formula	symmetry	system	functional	electron affinity (EA) [eV]
HgS	Pmmn	(100) surface, 4.2 Å film	SCAN+rVV10	4.33
In5P4As (100)	I-4, #82	9.3 Å film	HLE16	4.02